{"formula": "Se2 Ta1 Te2 Zr1", "sg": "#164", "xc": "r2SCAN+D3(BJ)", "formation energy [eV atom⁻¹]": -0.99}